Calculated properties

GaAlN2 [I-42d], -2.25% biaxial strain in the (001) plane
functional: r2SCAN
V/N: 10.7 Å³/atom